B3LYP predicts that YInSc2AlGaN6 in C2 (remark: doubtful: it includes the strain energy of another functional's geometry) has an E_mix (ref. YInSc2Al2N6 and YInSc2Ga2N6, both C2) of -2.342 meV atom⁻¹.